{"compound": "amorphous Si3N4 slab with 4.3 F/nm² and 4.3 NH/nm² on its surface", "system": "N atom (bonded to 3 H, and to Si of the surface; donating an H bond to N) of intact adsorbed NH3, surface coverage 0.86 nm⁻²", "method": "HSE06 ΔSCF on r²SCAN+rVV10 geometries", "remark": "its lab check passed, but had no case like this; one small patch, and a learned potential made the glass; the surface is metastable, as it has a lower form", "E_B(N 1s) (adsorbate-free surface E_vac = 0, calibrated to one experimental line) [eV]": 406.27, "ΔBE(N 1s) vs. the substrate peak [eV]": 3.36}
{"compound": "bare, unpassivated (10-10) AlN", "system": "surface N atom (bonded to 2 Al, and to Ta of the adsorbate; 0.3 Å above the adsorbate-free surface's top heavy atom) beside reacted TaCl5 (split into Cl4Ta (on Al and N) and Cl (on Al)), surface coverage 1.08 nm⁻²", "method": "PBEsol ΔSCF on r²SCAN+rVV10 geometries", "remark": "its lab check passed, but had no case like this; other products may be lower", "E_B(N 1s) (adsorbate-free surface E_vac = 0, calibrated to one experimental line) [eV]": 401.93, "ΔBE(N 1s) vs. the substrate peak [eV]": 0.58}
{"compound": "bare Ge(100), with buckled dimers (p(2×2))", "system": "N atom (in C8H24N4Ta; bonded to 2 C and Ta, and to Ge of the surface) of the adsorbed product of the step Ta(NMe2)5 → Ta(NMe2)4* + NMe2*, coverage 0.78 per nm²", "method": "PBEsol ΔSCF on r²SCAN+rVV10 geometries", "remark": "its lab check passed, but had no case like this; the product may have lower forms", "E_B(N 1s) (adsorbate-free surface E_vac = 0, calibrated to one experimental line) [eV]": 404.34}
{"compound": "hydroxylated monoclinic HfO2(-111), with 2.3 terminal OH and 2.3 bridging OH per nm²", "system": "N atom (in C4H12GaN2; bonded to 2 C and Ga, and to Hf of the surface; one of 2 alike) of the adsorbed product of the step O-H* + Ga(NMe2)3 → O-Ga(NMe2)2* + HNMe2, coverage 0.76 per nm²", "method": "r²SCAN ΔSCF on r²SCAN+rVV10 geometries", "remark": "its lab check passed, but had no case like this; the product may have lower forms", "E_B(N 1s) (adsorbate-free surface E_vac = 0, calibrated to one experimental line) [eV]": 403.57}
{"compound": "pristine (001) facet of C54-type TiSi2", "system": "N atom (in C9H24N3Ti; bonded to 2 C and Ti; one of 2 alike) of reacted Ti(NEtMe)4 (split into C9H24N3Ti (on Si and Ti) and C3H8N (on Ti)), surface coverage 0.64 nm⁻²", "method": "r²SCAN ΔSCF on r²SCAN+rVV10 geometries", "remark": "its lab check passed, but had no case like this; the thin slab distorts; the surface is metastable, as it has a lower form; other products may be lower", "N 1s core-level binding energy relative to E_F (calibrated against one experimental peak) [eV]": 397.83}
{"compound": "bare, unpassivated (100) TiN", "system": "N atom (in C12H29N3Ta; bonded to C and Ta, and to Ti of the surface) of the adsorbed product of the step Ta(NtBu)(NEt2)3 → Ta(NtBu)(NEt2)2* + NEt2*, surface coverage 0.86 nm⁻²", "method": "r²SCAN ΔSCF on r²SCAN+rVV10 geometries", "remark": "its lab check passed, but had no case like this; the product may have lower forms; the hole is probably overscreened in this small cell", "N 1s core-level binding energy relative to E_F (calibrated against one experimental peak) [eV]": 397.47, "ΔBE(N 1s) vs. the substrate peak [eV]": 0.25, "final-state term of ΔE_B(N 1s) relative to the substrate peak [eV]": 0.27}
{"compound": "Ru(0001) with 1 ML of H in fcc sites", "system": "N atom (in C16H40N4Ta, which has no bond to the surface; bonded to H, 2 C and Ta) of reacted Ta(NtBu)(NEt2)3 (turned into C16H40N4Ta (with H from the slab, with no bond to the surface)), surface coverage 0.63 nm⁻²", "method": "r²SCAN ΔSCF on r²SCAN+rVV10 geometries", "remark": "its lab check passed, but had no case like this; other products may be lower; the hole is probably overscreened in this small cell", "N 1s core-level binding energy relative to E_F (calibrated against one experimental peak) [eV]": 400.80}
{"compound": "hydroxyl-terminated bixbyite In2O3(111) with 3.4 bridging OH groups per square nanometer", "system": "N atom (in C12H33HfN4; bonded to 2 C and Hf; N-C 1.47 Å, N-Hf 2.11 Å) of reacted Hf(NEtMe)4 (turned into C12H33HfN4 (with H from the slab, on O)), surface coverage 0.56 nm⁻²", "method": "HSE06 ΔSCF on r²SCAN+rVV10 geometries", "remark": "its lab check passed, but had no case like this; other products may be lower", "E_B(N 1s) (adsorbate-free surface E_vac = 0, calibrated to one experimental line) [eV]": 402.64}
{"compound": "bare GaN(10-10)", "system": "N atom (bonded to N and O) of intact adsorbed N2O, coverage 1.01 per nm²", "method": "r²SCAN ΔSCF on r²SCAN+rVV10 geometries", "remark": "its lab check passed, but had no case like this; less sure, as electrons probably drifted into a level that the hole pulls down", "E_B(N 1s) (adsorbate-free surface E_vac = 0, calibrated to one experimental line) [eV]": 405.40, "ΔBE(N 1s) vs. the substrate peak [eV]": 3.61, "final-state term of ΔE_B(N 1s) relative to the substrate peak [eV]": 1.21}
{"compound": "bare Pd(111)", "system": "N atom (bonded to 2 C and Hf, and to Pd of the surface; one of 3 alike) of intact adsorbed HfCp(NMe2)3, coverage 0.95 per nm²", "method": "PBEsol ΔSCF on r²SCAN+rVV10 geometries", "remark": "its lab check passed, but had no case like this", "N 1s core-level binding energy relative to E_F (calibrated against one experimental peak) [eV]": 398.64}
{"compound": "Si(100)-(2×1), with one F on each dimer atom", "system": "N atom (in C6H16NSi; bonded to 2 C and Si) of reacted SiH3(NiPr2) (split into C6H16FNSi (with F from the slab, with no bond to the surface) and H (on Si)), coverage 0.85 per nm²", "method": "PBEsol ΔSCF on r²SCAN+rVV10 geometries", "remark": "its lab check passed, but had no case like this; other products may be lower", "E_B(N 1s) (adsorbate-free surface E_vac = 0, calibrated to one experimental line) [eV]": 403.90}
{"compound": "F-terminated amorphous SiO2 (4.1 F nm⁻²)", "system": "N atom (bonded to H, C and N) of intact adsorbed 1,2,4-triazole, surface coverage 0.69 nm⁻²", "method": "r²SCAN ΔSCF on r²SCAN+rVV10 geometries", "remark": "its lab check passed, but had no case like this; one small patch, and a learned potential made the glass; the surface is metastable, as it has a lower form", "E_B(N 1s) (adsorbate-free surface E_vac = 0, calibrated to one experimental line) [eV]": 408.51}
{"compound": "amorphous Ta2O5 surface with OH at an areal density of 4.7 nm⁻²", "system": "N atom (in C9H24N3Zr; bonded to 2 C and Zr; N-C 1.45 Å, N-Zr 2.03 Å; one of 2 alike) of the adsorbed product of the step O-H* + Zr(NEtMe)4 → O-Zr(NEtMe)3* + HNEtMe, surface coverage 0.79 nm⁻²", "method": "r²SCAN ΔSCF on r²SCAN+rVV10 geometries", "remark": "its lab check passed, but had no case like this; one small patch, and a learned potential made the glass; the surface is metastable, as it has a lower form; the product may have lower forms", "E_B(N 1s) (adsorbate-free surface E_vac = 0, calibrated to one experimental line) [eV]": 402.32}
{"compound": "bare, unpassivated (111) Cu2O", "system": "N atom (in C6H16NSi; bonded to 2 C and Si, and to Cu of the surface) of reacted SiH3(NiPr2) (split into C6H16NSi (on Cu and O) and H (on Cu)), surface coverage 0.81 nm⁻²", "method": "PBEsol ΔSCF on r²SCAN+rVV10 geometries", "remark": "its lab check passed, but had no case like this; another termination may be more stable; the surface is metastable, as it has a lower form; includes a rearrangement of the slab; other products may be lower", "E_B(N 1s) (adsorbate-free surface E_vac = 0, calibrated to one experimental line) [eV]": 404.72}
{"compound": "adsorbate-free Mo (110) facet", "system": "N atom (bonded to 2 H and C, and to Mo of the surface; donating an H bond to O) of intact adsorbed (3-aminopropyl)triethoxysilane, surface coverage 0.65 nm⁻²", "method": "PBEsol ΔSCF on r²SCAN+rVV10 geometries", "remark": "its lab check passed, but had no case like this", "N 1s core-level binding energy relative to E_F (calibrated against one experimental peak) [eV]": 400.11}
{"compound": "hydroxylated monoclinic ZrO2(-111), with 4.5 bridging OH per nm²", "system": "N atom (bonded to 2 C and Hf, and to Zr of the surface; one of 2 alike) of intact adsorbed Hf(NMe2)4, coverage 0.75 per nm²", "method": "PBEsol ΔSCF on r²SCAN+rVV10 geometries", "remark": "its lab check passed, but had no case like this; a bond of the surface opens", "E_B(N 1s) (adsorbate-free surface E_vac = 0, calibrated to one experimental line) [eV]": 402.60}